r²SCAN gives MgIn2SnO6 (space group R3) (at 300 K) a lattice contribution to the thermal conductivity of 11 W m⁻¹ K⁻¹, a κL (isotopically pure) of 11 W m⁻¹ K⁻¹, a κph with boundary scattering for 100 nm grains of 5.3 W m⁻¹ K⁻¹, a phononic thermal diffusivity of 4.1 mm²/s, a heat capacity at constant volume (Cv) of 2.68 MJ/(m³ K) and a heat-capacity-weighted anharmonic linewidth (% of frequency) of 1.5. r²SCAN+rVV10 predicts that rhombohedral MoS2 (at 600 K) has a lattice contribution to the thermal conductivity of 33 W m⁻¹ K⁻¹, a κL (isotopically pure) of 36 W m⁻¹ K⁻¹, a κph with boundary scattering for 100 nm grains of 19 W m⁻¹ K⁻¹, a phononic thermal diffusivity of 15 mm²/s, a heat capacity at constant volume (Cv) of 2.19 MJ/(m³ K) and a heat-capacity-weighted anharmonic linewidth (% of frequency) of 0.46. r²SCAN predicts that Cd5OS4 (space group I-4m2) (at 300 K) has a κ_lat (a axis) of 6.7 W m⁻¹ K⁻¹, a lattice thermal conductivity along the b axis of 6.7 W m⁻¹ K⁻¹ and a κL,c of 4.4 W m⁻¹ K⁻¹. r²SCAN predicts that Li2GeF6 (space group P321) (at 300 K) has a lattice contribution to the thermal conductivity of 2.3 W m⁻¹ K⁻¹, a κL (isotopically pure) of 2.3 W m⁻¹ K⁻¹, a κph with boundary scattering for 100 nm grains of 2.0 W m⁻¹ K⁻¹, a phononic thermal diffusivity of 0.70 mm²/s, a heat capacity at constant volume (Cv) of 3.21 MJ/(m³ K) and a heat-capacity-weighted anharmonic linewidth (% of frequency) of 6.0. r²SCAN predicts that Sr3ScIrO6 (space group R-3c) (at 600 K) has a κ_lat (a axis) of 2.5 W m⁻¹ K⁻¹, a lattice thermal conductivity along the b axis of 2.5 W m⁻¹ K⁻¹ and a κL,c of 4.6 W m⁻¹ K⁻¹. r²SCAN gives Mg2C3 (space group C2/m) (at 300 K) a κ_lat (a axis) of 15 W m⁻¹ K⁻¹, a lattice thermal conductivity along the b axis of 13 W m⁻¹ K⁻¹ and a κL,c of 14 W m⁻¹ K⁻¹. r²SCAN predicts that Al5O3N3 (space group Pmm2) (at 600 K) has a lattice contribution to the thermal conductivity of 33 W m⁻¹ K⁻¹, a κL (isotopically pure) of 33 W m⁻¹ K⁻¹, a κph with boundary scattering for 100 nm grains of 21 W m⁻¹ K⁻¹, a phononic thermal diffusivity of 10 mm²/s, a heat capacity at constant volume (Cv) of 3.19 MJ/(m³ K) and a heat-capacity-weighted anharmonic linewidth (% of frequency) of 0.79. r²SCAN+U gives Ba2Ni2ClF7 (space group P21/m) (at 300 K) a lattice contribution to the thermal conductivity of 1.7 W m⁻¹ K⁻¹, a κL (isotopically pure) of 1.7 W m⁻¹ K⁻¹, a κph with boundary scattering for 100 nm grains of 1.4 W m⁻¹ K⁻¹, a phononic thermal diffusivity of 0.70 mm²/s, a heat capacity at constant volume (Cv) of 2.38 MJ/(m³ K) and a heat-capacity-weighted anharmonic linewidth (% of frequency) of 4.8. r²SCAN predicts that Na2WTe4O12 (space group C2/c) (at 300 K) has a lattice contribution to the thermal conductivity of 1.2 W m⁻¹ K⁻¹, a κL (isotopically pure) of 1.2 W m⁻¹ K⁻¹, a κph with boundary scattering for 100 nm grains of 1.1 W m⁻¹ K⁻¹, a phononic thermal diffusivity of 0.54 mm²/s, a heat capacity at constant volume (Cv) of 2.27 MJ/(m³ K) and a heat-capacity-weighted anharmonic linewidth (% of frequency) of 4.0. r²SCAN predicts that SrMg2(AsO4)2 (space group P-1) (at 300 K) has a κ_lat (a axis) of 3.4 W m⁻¹ K⁻¹, a lattice thermal conductivity along the b axis of 2.1 W m⁻¹ K⁻¹ and a κL,c of 2.5 W m⁻¹ K⁻¹. r²SCAN+U gives InCr2F6 (space group C2) (at 300 K) a κ_lat (a axis) of 0.95 W m⁻¹ K⁻¹, a lattice thermal conductivity along the b axis of 0.97 W m⁻¹ K⁻¹ and a κL,c of 0.46 W m⁻¹ K⁻¹. r²SCAN gives Sr6GaRu2O12 (space group C2/m) (at 300 K) (remark: metallic, and in good metals electrons carry most of the heat; the lattice part leaves out scattering by electrons, so may be too high) a lattice contribution to the thermal conductivity of 3.6 W m⁻¹ K⁻¹, a κL (isotopically pure) of 3.7 W m⁻¹ K⁻¹, a κph with boundary scattering for 100 nm grains of 2.7 W m⁻¹ K⁻¹, a phononic thermal diffusivity of 1.4 mm²/s, a heat capacity at constant volume (Cv) of 2.52 MJ/(m³ K) and a heat-capacity-weighted anharmonic linewidth (% of frequency) of 3.2.